DFT results

At the Boltzmann transport at a constant relaxation time (r2SCAN's bands fitted to HSE06's, with spin-orbit coupling) level, thorium oxytelluride in P4/nmm, no. 129 (temperature: 600, bands: hse06, doping: 20) shows a Seebeck coefficient at 600 K and a hole concentration of 10²⁰ cm⁻³ in the constant relaxation time approximation of 96 μV K⁻¹, a conductivity effective mass at a hole concentration of 10²⁰ cm⁻³ and 600 K of 0.45 m₀, a Nv*K* for holes (p = 10²⁰ cm⁻³, T = 600 K) of 0.8, a p-type PF_max (600 K, τ = 10 fs) of 6.2 μW/(cm K²), a best-axis power factor S²σ at optimal hole doping at 600 K for a relaxation time of 10 fs of 7.8 μW/(cm K²) and a p-type PF_best/PF_worst at 600 K and the optimal doping for the best axis of 2.8.

At the Boltzmann transport at a constant relaxation time (r2SCAN's bands fitted to HSE06's, with spin-orbit coupling) level, As3 Sb1 Si2 Zn2 in C2, no. 5 (temperature: 600, bands: hse06, doping: 20) shows a Seebeck coefficient at 600 K and a hole concentration of 10²⁰ cm⁻³ in the constant relaxation time approximation of 176 μV K⁻¹, a conductivity effective mass at a hole concentration of 10²⁰ cm⁻³ and 600 K of 0.46 m₀, a Nv*K* for holes (p = 10²⁰ cm⁻³, T = 600 K) of 2.5, a p-type PF_max (600 K, τ = 10 fs) of 25.7 μW/(cm K²), a best-axis power factor S²σ at optimal hole doping at 600 K for a relaxation time of 10 fs of 31.5 μW/(cm K²) and a p-type PF_best/PF_worst at 600 K and the optimal doping for the best axis of 1.4.

At the Boltzmann transport at a constant relaxation time (r2SCAN's bands fitted to HSE06's, with spin-orbit coupling) level, kochkarite (PbBi4Te7) (temperature: 600, bands: hse06, doping: 20) shows a Seebeck coefficient at 600 K and a hole concentration of 10²⁰ cm⁻³ in the constant relaxation time approximation of 151 μV K⁻¹, a conductivity effective mass at a hole concentration of 10²⁰ cm⁻³ and 600 K of 0.19 m₀, a Nv*K* for holes (p = 10²⁰ cm⁻³, T = 600 K) of 6.8, a p-type PF_max (600 K, τ = 10 fs) of 34.8 μW/(cm K²), a best-axis power factor S²σ at optimal hole doping at 600 K for a relaxation time of 10 fs of 43.1 μW/(cm K²) and a p-type PF_best/PF_worst at 600 K and the optimal doping for the best axis of 2.4.

According to Boltzmann transport at a constant relaxation time (r2SCAN's bands fitted to HSE06's, with spin-orbit coupling), Bi4 S3 Te3 in R3m, no. 160 (temperature: 600, bands: hse06, doping: 20) has a Seebeck coefficient at 600 K and a hole concentration of 10²⁰ cm⁻³ in the constant relaxation time approximation of 117 μV K⁻¹, a conductivity effective mass at a hole concentration of 10²⁰ cm⁻³ and 600 K of 1.05 m₀, a Nv*K* for holes (p = 10²⁰ cm⁻³, T = 600 K) of 0.4, a p-type PF_max (600 K, τ = 10 fs) of 3.8 μW/(cm K²), a best-axis power factor S²σ at optimal hole doping at 600 K for a relaxation time of 10 fs of 5.8 μW/(cm K²) and a p-type PF_best/PF_worst at 600 K and the optimal doping for the best axis of 48.1.